Simulation summary

PBE+D3(BJ) gives niobium at the molybdenum position (site 4 of 4) in Mo₄SSe₇ in No. 156 (x_Nb = 8.33%) a lattice parameter along the a axis of 3.274 Å, a c-axis length of 25.09 Å, an average of the 6 shortest interatomic distances from the doping site of 2.556 Å and a volume change per atom of 0.241 %. DFT-r2SCAN predicts that scandium at the hafnium position (site 2 of 2) in Hf₄TiC₅ in No. 12 (1-in-12 replacement) has a lattice parameter along the a axis of 5.619 Å, a b of 3.244 Å, a c-axis length of 13.34 Å, an average of the 6 shortest interatomic distances from the doping site of 2.329 Å and a volume change per atom of -0.003 %. DFT-PBE gives lead at the gallium position in GaAlN₂ in No. 156 (1-in-9 replacement) a lattice parameter along the a axis of 3.200 Å, a c-axis length of 5.222 Å, an average of the 4 shortest interatomic distances from the doping site of 2.258 Å and a volume change per atom of 3.382 %. DFT-PBE predicts that Zn₄S₃Se in No. 6 has a lattice parameter along the a axis of 6.393 Å, a b of 3.897 Å, a c-axis length of 6.750 Å and a conventional-cell β of 90.02 °. DFT-PBEsol gives Bi substituting for Mg in Mg2Pt3O8 in R-3m (1 in 4) a lattice parameter along the a axis of 6.132 Å, a c-axis length of 14.78 Å, an average of the 6 shortest interatomic distances from the doping site of 2.341 Å and a volume change per atom of 5.343 %. DFT-r2SCAN predicts that Al2CO in P-6m2 has a lattice parameter along the a axis of 3.443 Å and a c-axis length of 4.051 Å. DFT-r2SCAN predicts that GaInN₂ in No. 156 has a lattice parameter along the a axis of 3.365 Å and a c-axis length of 5.509 Å. DFT-PBE predicts that magnesium at the titanium position (site 2 of 3) in Ti₄Mo₄C₅ in No. 8 (1-in-8 replacement) has a lattice parameter along the a axis of 10.39 Å, a b of 6.127 Å, a c-axis length of 6.041 Å, an average of the 3 shortest interatomic distances from the doping site of 2.286 Å and a volume change per atom of 0.835 %. DFT-PBEsol predicts that Zn₄GeSiO₈ in No. 156 has a lattice parameter along the a axis of 5.985 Å and a c-axis length of 4.939 Å. DFT-r2SCAN gives boron at the carbon position (site 1 of 2) in Si₅C₄Ge in No. 44 (x_B = 12.5%) a lattice parameter along the a axis of 3.151 Å, a b of 16.50 Å, a c-axis length of 4.671 Å, an average of the 4 shortest interatomic distances from the doping site of 1.969 Å and a volume change per atom of 1.931 %. DFT-r2SCAN predicts that wurtzite MgO in No. 186 has a lattice parameter along the a axis of 3.285 Å and a c-axis length of 5.023 Å. DFT-PBE predicts that CdZnSeTe in No. 156 has a lattice parameter along the a axis of 4.363 Å and a c-axis length of 14.42 Å.